Computed values

Q: What does r2SCAN+rVV10 give for Na3SmBr6 (R3)?
A: The volume is 30.5 Å3/atom.

Q: What does DFT-r2SCAN give for In<sub>3</sub>Cu<sub>2</sub>Sr<sub>3</sub> (No. 63)?
A: The net magnetization is 0.00 μB/atom.